First-principles data

PtPd3LaB [P6/mmm, No. 191] by r2SCAN meta-GGA => interband ε2 (3 eV) 15, interband ε2 (5 eV) 7.7
TaTiSe4 [C2/m, No. 12] by r2SCAN+rVV10 => volume 22.1 Å³ per atom
TiLiO2 [Fddd, No. 70] by r2SCAN+U => energy above hull 7 meV/atom, density 3.95 g/cm³ [experiment: TiLiO2 (Fm-3m): density = 3.8 g/cm³ (powder, cubic, disordered Li and Ti)]
SrH4S3O12 [P-1, No. 2] by r2SCAN+rVV10 shifted to the HSE06 gap => onset of direct absorption at 1 per μm 9.27 eV, calculated onset above band gap 1.18 eV, onset of direct absorption at 10 per μm 9.86 eV, direct absorption at 589 nm 0.00 per μm, efficiency of an ideal solar cell 0.5 μm thick by direct absorption 0.0 %
Zn2MgSr3 [P4/mmm, No. 123] by r2SCAN meta-GGA => plasma frequency 4.30 eV, rms Fermi velocity 5.59 ×10⁵ m/s, resistivity times mean free path 16.8 ×10⁻¹⁶ Ω m², lowest plasma frequency 4.23 eV, highest plasma frequency 4.33 eV, resistivity times mean free path along best axis 15.9 ×10⁻¹⁶ Ω m²
C3H4AgN3 [Pna21, No. 33] by r2SCAN+rVV10 => mean Bader basin volume (Ag) 22.7 Å³, mean Bader basin volume (C) 7.9 Å³, mean Bader basin volume (N) 12.4 Å³, mean Bader basin volume (H) 5.9 Å³
BaSbTe3 [P212121, No. 19] by r2SCAN+rVV10 => gap slope with pressure -161 meV/GPa, calculated gap slope with log volume 4.34 eV, calculated least direct gap slope with log volume 6.11 eV, hydrostatic bulk modulus 26.9 GPa
β-UO6S [P21/c, No. 14] by HSE06 hybrid DFT => calculated least direct gap 4.17 eV, calculated band gap with spin-orbit coupling 3.85 eV, calculated least direct gap with spin-orbit coupling 3.86 eV
IrFe2Br8 [Cm, No. 8] by r2SCAN+U+rVV10 shifted to the HSE06 gap => refractive index at 589 nm (along b) 2.20, refractive index at 589 nm (at 39° from a) 2.38, refractive index at 589 nm (at 39° from c) 2.79
PuNiAs [P63/mmc] by r2SCAN meta-GGA => plasma frequency 1.58 eV, rms Fermi velocity 2.52 ×10⁵ m/s, resistivity times mean free path 54.9 ×10⁻¹⁶ Ω m², lowest plasma frequency 1.57 eV, highest plasma frequency 1.61 eV, resistivity times mean free path along best axis 53.4 ×10⁻¹⁶ Ω m²
Rb2BO3 [P63/mmc, No. 194] by r2SCAN meta-GGA => electron density of states mass 7.4 m_e, effective density of conduction states at 300 K 5e+20 per cm³, distance to the next conduction band of its spin 0.00 eV, hole mass 9.0 m_e, hole density of states mass 11 m_e, effective density of valence states at 300 K 9.6e+20 per cm³
ScCoCa3O6 [R-3c, No. 167] by r2SCAN+U => distance to the next valence band 0.21 eV
Zn6GdLaSi3 [P-6, No. 174] by r2SCAN meta-GGA => nearest neighbours (Zn–Si) 2.45 Å, nearest neighbours (Gd–Si) 3.09 Å, nearest neighbours (La–Si) 3.14 Å
SrAg2Sn2 [I4/mmm] by r2SCAN meta-GGA => resistivity times mean free path along worst axis 19.9 ×10⁻¹⁶ Ω m²
Pd2P2O7 [C2/c, No. 15] by r2SCAN meta-GGA => elastic constant (C46) 23.4 GPa
LiCdZn2F8 [C2/m] by HSE06 hybrid DFT => sizes of the largest moments within atomic spheres (Zn) 0.13 μB, sizes of the largest moments within atomic spheres (F) 0.11 μB
Mo6LuSe8 Chevrel phase by r2SCAN meta-GGA => mean interband ε2 from 800 to 2500 nm 3.8
FeCo2 [I4/mmm] by r2SCAN meta-GGA => reflectance (450 nm) 59 %, reflectance (550 nm) 64 %, reflectance (633 nm) 62 %, reflectance (650 nm) 63 %
CdSO4 [Cmcm, No. 63] by r2SCAN meta-GGA => electron mass (along a) 0.42 m_e, electron mass (along b) 0.46 m_e, electron mass (along c) 0.47 m_e
Ag5SF5 [C2/m, No. 12] by r2SCAN meta-GGA => mean Bader charge (Ag) 0.83 e, mean Bader charge (S) -0.49 e, mean Bader charge (F) -0.73 e
IrZnGe [P4/nmm] by r2SCAN meta-GGA => width of hyperbolic range 0.00 eV, mean interband ε2 from 800 to 2500 nm 4.8
Rh4Ni [I4/m, No. 87] by r2SCAN meta-GGA (remark: metallic, and in good metals electrons carry most of the heat) => bulk over shear modulus 1.93, longitudinal sound speed 6.08 km/s, transverse sound speed 3.37 km/s, mean sound speed 3.75 km/s, Debye temperature 472 K, minimum lattice thermal conductivity 1.3 W/(m K)
VCuO3F [P-1, No. 2] by r2SCAN meta-GGA => elastic constant (C11) 231 GPa, elastic constant (C12) 78.2 GPa, elastic constant (C13) 100 GPa, elastic constant (C22) 184 GPa, elastic constant (C23) 80.5 GPa, elastic constant (C33) 287 GPa
Sn2P2O7 [P-1, No. 2] by HSE06 hybrid DFT => calculated band gap 3.75 eV